Na3TlF6 (R3, #146) by HSE06, on the structure from r²SCAN → electronic permittivity in HSE06 2.01
BaLaO(BO3) (P-6m2, #187) by HSE06, on the structure from r²SCAN → electronic permittivity in HSE06 3.29